Calculated properties

TeO3 (R-3c)
functional: r²SCAN
harmonic average of the effective mass of holes over crystal directions: 2.682 mₑ

InGaAl2As3Sb (P21), 2 + 2 superlattice
functional: GGA-PBEsol
harmonic average of the effective mass of holes over crystal directions: 0.117 mₑ